Task: estimate the DFT-PBEsol result for SrAgIn (Imm2) (-2.25% biaxial strain in the (001) plane).
Answer: frequency of the lowest Γ-point optical mode (negative values denote imaginary frequencies) 63.22 1/cm